First-principles data

Within TM, rhombohedral ordered Mg0.5Zn0.5S0.75Te0.25 in R3m, rhombohedral (remark: doubtful: the cell isn't fully relaxed) is found to have a volume per atom of 23.0 Å³/atom.
tetragonal Zn2GaPN4 in I-4, tetragonal ((001) biaxial strain, ε = +3%) was studied in M06-SX, where its calculated smallest valence-to-conduction band gap at the same k-point equals 4.589 eV.
rhombohedral In3Te4 in R-3m, rhombohedral ((0001) biaxial strain, ε = +1%) was studied in DFT (LDA), where its volume per atom equals 29.7 Å³/atom.
orthorhombic TiNi2 in Cmcm, orthorhombic was studied in DFT-r2SCAN, where its theoretical density equals 7.556 g/cm^3, its mean nearest-neighbour (NN) spacing equals 2.442 Å, its cell parameter a equals 7.743 Å, its lattice constant b equals 4.459 Å, its c lattice constant equals 4.208 Å and its average of the 10 shortest interatomic distances from the Ti site equals 2.558 Å.